[SevenNet-0+D3(BJ) (machine-learned potential)] W4Se7Te (P3m1), +3% (0001) biaxial strain: E(ε) − E(0) = 23.47 meV atom⁻¹, average of the two in-plane principal stresses (tension taken as positive) = 5.869 GPa
[PW91] SnGe4Se2Te3 (Cm) (remark: doubtful: it includes the strain energy of another functional's geometry): formation energy = -0.15 eV per atom
[PBEsol] SiGe (R-3m): hole conductivity effective mass (directional harmonic mean) = 0.101 m0
[PBE] 2H-SiC (P63mc), +2% biaxial strain in the (0001) plane: E(ε) − E(0) = 14.32 meV atom⁻¹, average of the two in-plane principal stresses (tension taken as positive) = 10.75 GPa
[vdW-DF-C09] IrCo2Ga3 (P4/mmm): total magnetic moment per atom = 0.08 μB/atom
[PBEsol] SnO, sheet, -1.6% biaxial strain in its plane: frequency of the lowest Γ-point optical mode (negative values denote imaginary frequencies) = 91.27 1/cm
[PBE] MoZrN2 (P-6m2): formation energy = -0.91 eV per atom
[rev-vdW-DF2] SnBr4 (P21/c), +1.5% shear strain between [010] and [001]: E(ε) − E(0) = 0.117 meV atom⁻¹, shear stress component = 0.069 GPa